Calculations on C6H4O2NCl (P-1) with HSE06 yield a computed VBM–CBM gap of 4.45 eV.
With HSE06, we obtain for CoCr2GeO6 (R3) a computed VBM–CBM gap of 4.00 eV.
With HSE06, we obtain for Rb2GeTe3O12 (R-3m) a computed VBM–CBM gap of 2.58 eV.
Calculations on HfFeH3 (Cmcm) with HSE06 yield a computed VBM–CBM gap of 0.91 eV.
With HSE06, we obtain for NaNpO2(OH)2 (P2_12_12_1) a computed VBM–CBM gap of 3.93 eV.
Calculations on Mn2AuBr8 (C2/m) with HSE06 yield a computed VBM–CBM gap of 0.00 eV.
Calculations on KPuVCl6 (P-31c) with HSE06 yield a computed VBM–CBM gap of 2.75 eV.
Calculations on ScCmO3 (Pnma) with HSE06 yield a computed VBM–CBM gap of 5.72 eV.
Calculations on α-quartz-type BAsO4 with HSE06 yield a computed VBM–CBM gap of 6.57 eV.
Calculations on Ni2PdPt3 (P4/mmm) with HSE06 yield a computed VBM–CBM gap of 0.00 eV.
Calculations on Fr2TlScBr6 (Fm-3m) with HSE06 yield a computed VBM–CBM gap of 3.96 eV.
Calculations on ThRuIn (C2/m) with r²SCAN yield a computed VBM–CBM gap of 0.00 eV.